LiNbO₃ (lithium metaniobate) (Amm2, no. 38) by DFT-r2SCAN → mean Li Bader volume 3.8 Å³, mean Nb Bader volume 9.2 Å³, mean O Bader volume 15.6 Å³